When AuB in Fmmm is calculated with LAK, the reflectance at 589 nm is 44.36 %, the RI at 589 nm is 1.096, the optical constant k at λ = 589 nm is 1.867, the RI at 193 nm is 1.767 and the optical constant k at λ = 193 nm is 1.750.

When iodine replacing chlorine (I(Cl)) (site 1 of 2) in Cs2NiBrCl5 in I4mm (20% I) is calculated with LDA (remark: doubtful), the reflectance at 589 nm is 22.75 %, the RI at 589 nm is 1.852 and the optical constant k at λ = 589 nm is 1.206.

We ran MS-PBEl on In2Ag12AlGa in I4/mmm and found that its reflectance at 589 nm is 81.33 %, its RI at 589 nm is 0.955, its optical constant k at λ = 589 nm is 4.080, its RI at 193 nm is 1.081 and its optical constant k at λ = 193 nm is 1.517.

We ran PBEsol on ZrTiPd2Cu2Al2 in P-4m2 and found that its reflectance at 589 nm is 49.59 %, its RI at 589 nm is 2.743, its optical constant k at λ = 589 nm is 2.785, its RI at 193 nm is 1.212 and its optical constant k at λ = 193 nm is 2.255.

We ran PBEsol on tungsten replacing titanium (W(Ti)) in lithium niobate-type MgTiO3 (1 in 8) and found that its reflectance at 589 nm is 15.36 %, its RI at 589 nm is 2.289, its optical constant k at λ = 589 nm is 0.001, its RI at 193 nm is 2.268 and its optical constant k at λ = 193 nm is 0.930.

When La2Pd5Pt3Al6 in Pm is calculated with rSCAN, the reflectance at 589 nm is 60.53 %, the RI at 589 nm is 1.724, the optical constant k at λ = 589 nm is 3.171, the RI at 193 nm is 1.630 and the optical constant k at λ = 193 nm is 1.591.

We ran PBEsol on PbSi2C3 in P3m1 and found that its reflectance at 589 nm is 30.30 %, its RI at 589 nm is 3.432, its optical constant k at λ = 589 nm is 0.227, its RI at 193 nm is 2.552 and its optical constant k at λ = 193 nm is 2.839.

We ran r²SCAN on BaSrAgB2S6 in Cm and found that its reflectance at 589 nm is 9.838 %, its RI at 589 nm is 1.875, its optical constant k at λ = 589 nm is 0.230, its RI at 193 nm is 2.386 and its optical constant k at λ = 193 nm is 1.283.

When WCoPt2 in Cmcm is calculated with r²SCAN, the reflectance at 589 nm is 58.70 %, the RI at 589 nm is 4.553, the optical constant k at λ = 589 nm is 3.642, the RI at 193 nm is 1.447 and the optical constant k at λ = 193 nm is 2.266.

When CaCuCl4 in I4/mcm is calculated with PBEsol, the reflectance at 589 nm is 12.20 %, the RI at 589 nm is 1.905, the optical constant k at λ = 589 nm is 0.489, the RI at 193 nm is 2.510 and the optical constant k at λ = 193 nm is 1.092.

We ran MN15-L on MoVPtWSe8 in P2 and found that its reflectance at 589 nm is 37.44 %, its RI at 589 nm is 3.347, its optical constant k at λ = 589 nm is 1.582, its RI at 193 nm is 1.670 and its optical constant k at λ = 193 nm is 1.769.

We ran LDA on YLu2AlN in P4/mmm and found that its reflectance at 589 nm is 55.63 %, its RI at 589 nm is 4.523, its optical constant k at λ = 589 nm is 3.205, its RI at 193 nm is 1.248 and its optical constant k at λ = 193 nm is 1.678.

When TiNH in P4/nmm is calculated with MS0, the reflectance at 589 nm is 35.68 %, the RI at 589 nm is 3.937, the optical constant k at λ = 589 nm is 0.330, the RI at 193 nm is 2.111 and the optical constant k at λ = 193 nm is 1.691.

We ran PBE0 on Zn2SnGeN4 in Pmn21 and found that its reflectance at 589 nm is 16.13 %, its RI at 589 nm is 2.342, its optical constant k at λ = 589 nm is 0.000, its RI at 193 nm is 2.625 and its optical constant k at λ = 193 nm is 0.599.

We ran PBEsol on SrWF6 in C2 and found that its reflectance at 589 nm is 4.989 %, its RI at 589 nm is 1.575, its optical constant k at λ = 589 nm is 0.003 and its RI at 193 nm is 2.357.

When CaGe2P2 in C2/m is calculated with LAK, the reflectance at 589 nm is 42.22 %, the RI at 589 nm is 4.309, the optical constant k at λ = 589 nm is 1.284, the RI at 193 nm is 0.650 and the optical constant k at λ = 193 nm is 2.538.

We ran r2SCAN+D3(BJ) on ordered NbSe0.25S2.75 in Pm and found that its reflectance at 589 nm is 42.02 %, its RI at 589 nm is 4.330, its optical constant k at λ = 589 nm is 1.210, its RI at 193 nm is 1.652 and its optical constant k at λ = 193 nm is 2.327.

When MoWFe6Si4 in I4/mmm is calculated with r²SCAN, the reflectance at 589 nm is 57.18 % and the RI at 193 nm is 2.455.

When MgHfRhGa in F-43m is calculated with rSCAN (remark: doubtful: the k-mesh, or the interpolation on it, may be too coarse), the reflectance at 589 nm is 37.73 %, the RI at 589 nm is 2.787 and the optical constant k at λ = 589 nm is 1.887.

When ScHf2B6 in P-31m is calculated with PBEsol, the reflectance at 589 nm is 44.27 %, the RI at 589 nm is 3.973, the optical constant k at λ = 589 nm is 1.946, the RI at 193 nm is 1.924 and the optical constant k at λ = 193 nm is 1.774.

We ran PBEsol on PdAu3Cu4Sn4 in I4mm and found that its reflectance at 589 nm is 73.52 %, its RI at 589 nm is 1.890, its optical constant k at λ = 589 nm is 4.494, its RI at 193 nm is 0.950 and its optical constant k at λ = 193 nm is 1.835.

We ran r2SCAN+D3(BJ) on boron replacing oxygen (B(O)) in O1-NiO2 (1 in 18) and found that its reflectance at 589 nm is 38.18 %, its RI at 589 nm is 3.495, its optical constant k at λ = 589 nm is 1.551, its RI at 193 nm is 1.067 and its optical constant k at λ = 193 nm is 1.327.

We ran r²SCAN on NbMoPt4 in Pmmm and found that its reflectance at 589 nm is 57.82 %, its RI at 589 nm is 4.394, its optical constant k at λ = 589 nm is 3.546, its RI at 193 nm is 1.305 and its optical constant k at λ = 193 nm is 2.230.

We ran r²SCAN on TaSn3S6Se2 in Pm and found that its reflectance at 589 nm is 22.87 %, its RI at 589 nm is 2.681, its optical constant k at λ = 589 nm is 0.594, its RI at 193 nm is 2.378 and its optical constant k at λ = 193 nm is 2.235.

We ran LDA on ZrS in I41md and found that its reflectance at 589 nm is 47.60 %, its RI at 589 nm is 3.379, its optical constant k at λ = 589 nm is 2.573, its RI at 193 nm is 2.574 and its optical constant k at λ = 193 nm is 2.323.

When LiCuAg2Cl4 in I-42m is calculated with HSE06, the reflectance at 589 nm is 7.888 %, the RI at 589 nm is 1.781, the optical constant k at λ = 589 nm is 0.000, the RI at 193 nm is 2.007 and the optical constant k at λ = 193 nm is 0.250.

We ran PBEsol on calcium replacing silver (Ca(Ag)) in AgAlS2 in P3m1 (11.1% Ca) and found that its reflectance at 589 nm is 26.55 %, its RI at 589 nm is 3.123, its optical constant k at λ = 589 nm is 0.078, its RI at 193 nm is 2.265 and its optical constant k at λ = 193 nm is 2.055.

Experimentally, MgGeO3 (phase not stated) has a refractive index of 1.741 (at 589 nm, least principal value). When ilmenite-type MgGeO3 is calculated with r²SCAN, the reflectance at 589 nm is 8.809 %, the RI at 589 nm is 1.844, the optical constant k at λ = 589 nm is 0.000, the RI at 193 nm is 2.147, the optical constant k at λ = 193 nm is 0.267 and the strong optical absorption onset E_onset at 10 μm⁻¹ is 5.765 eV.

When Be4Si4SbNAs6 in P1 is calculated with PBEsol, the reflectance at 589 nm is 37.08 %, the RI at 589 nm is 4.081, the optical constant k at λ = 589 nm is 0.358, the RI at 193 nm is 1.441 and the optical constant k at λ = 193 nm is 2.732.

We ran v2-sregTM on ZrVN2 in P4/mmm and found that its reflectance at 589 nm is 22.60 %, its RI at 589 nm is 1.851, its optical constant k at λ = 589 nm is 1.199, its RI at 193 nm is 2.531 and its optical constant k at λ = 193 nm is 1.607.

We ran r²SCAN on W2Pt6Cu3Ag in I4mm and found that its reflectance at 589 nm is 58.58 %, its RI at 589 nm is 2.923, its optical constant k at λ = 589 nm is 3.583, its RI at 193 nm is 1.455 and its optical constant k at λ = 193 nm is 1.974.

When Cs2AgCuBr6 in I4/mmm is calculated with SG4, the reflectance at 589 nm is 15.68 %, the RI at 589 nm is 1.297, the optical constant k at λ = 589 nm is 0.936, the RI at 193 nm is 2.199 and the optical constant k at λ = 193 nm is 0.659.